First-principles data

According to PET-OMat-S (machine-learned potential), Zn2AcPAsN3 (Cm) (remark: doubtful: the cell and its end members may not have kept one structure) has a ΔE_mix vs. I-42m AcZn2PN4 and I-42m AcZn2PAs4 of 42.67 meV atom⁻¹.